Simulation summary

CoZnTe2 (P-4m2), -1.5% equibiaxial strain in (001)
functional: GGA-PBEsol
(001) out-of-plane strain: 1.884 %

NbMoRu6 (P4/mmm), +1% equibiaxial strain in (001)
functional: r²SCAN
(001) out-of-plane strain: -1.058 %

SiGe5N8 (I-4), -1% equibiaxial strain in (001)
functional: GGA-PBE
(001) out-of-plane strain: 1.088 %

TiNbRu4Al2 (P4/mmm), +1% equibiaxial strain in (001)
functional: r²SCAN
(001) out-of-plane strain: -0.767 %